Computed values

1. pristine Cu(111), surface Cu atom (bonded to 9 Cu, and to O of the adsorbate; 0.1 Å above the adsorbate-free surface's top heavy atom) beside intact adsorbed 2,2,6,6-tetramethyl-3,5-heptanedione (enol), coverage 0.67 per nm²: r2SCAN on r2SCAN+rVV10 geometries Bader atomic charge q(Cu) in the electronic ground state 0.12 e, Q_Bader of Cu (final state, incl. core-hole charge) 0.61 e